DFT results

At the r2SCAN level, ilmenite CoMnO₃ shows a highest spin moment of any atom of 2.591 μ_B.

According to MACE-MPA-0+D3(BJ) (machine-learned potential), a Pt_Bi center in Bi₄Si₃O₁₂ (I4̄3d) (1 in 8) has a substitution energy E_sub of 5.0 eV.

According to rev-vdW-DF2, a v_Ca× center in CaPt₃P (Pm) (30-atom cell) has an electronic density of states near the Fermi level (within about 0.4 eV) of 0.406 states/eV per atom.

According to HSE06, a C_N center (next to 1 Mg, 2 Sc and 1 Sn) in MgScSnN₃ (Cc) (1 in 24) has a theoretical maximum gap around the Fermi energy of 1.635 eV, a theoretical gap between the highest occupied and lowest unoccupied levels of 1.635 eV, a M_tot per cell of 1 μ_B and a highest spin moment of any atom of 0.521 μ_B.

According to LDA, a (110)-oriented surface of Ag₂HgGeSe₂Te₂ (Fmm2) (6.1 Å film) (remark: doubtful: it includes the strain energy of another functional's geometry) has an E_surf of 0.5 J/m².

According to HSE06, KAlC₂O₆ (R3̄) has a theoretical maximum gap around the Fermi energy of 6.771 eV and a theoretical gap between the highest occupied and lowest unoccupied levels of 6.771 eV.

At the PBEsol level, a (001)-oriented surface of Co₆Cu (C2/m) (14.7 Å film) shows a magnetization M of 1.4 μB/atom.

According to MS-B86bl, an In_Si center in Sc₂Co₃Si (P6₃/mmc) (1 in 6) has an electronic density of states near the Fermi level (within about 0.4 eV) of 0.952 states/eV per atom.